compound & system & method & remark & result \\
\hline
Ni:ZrO$_2$ in the antipolar Pbca phase, 3.12 cation% Ni, with compensating V_O on 1.56% of O sites & stress-free, one quasi-random Zr31NiO63 cell & DFT (PBEsol) & not checked against measurements & calculated E$_{gap}$ (counting any defect levels) 1.11 eV \\
amorphous InGaZnO4 with 6.9 OH per nm² & surface O atom (bonded to 2 H and In; donating an H bond to Cl, donating an H bond to O; 0.2 Å above the adsorbate-free surface's top heavy atom) beside intact adsorbed BCl3, coverage 0.86 per nm² & r2SCAN on r2SCAN+rVV10 geometries & one small patch, and a learned potential made the glass; the surface is metastable, as it has a lower form; a bond of the surface opens & ground-state Bader charge of O -1.35 e; Bader charge on core-ionised O, counting the hole's positive charge -0.86 e \\
gaseous ReO3F⁻ & doublet, anion of: fluorotrioxorhenium & ωB97X-D3(BJ) & - & widest angle at rhenium between two Re–O bonds 122 deg \\
vacant S site in freestanding monolayer GaS & - & r2SCAN+rVV10 & - & thermodynamically stable charge state with the Fermi level at mid-gap 0.00 e \\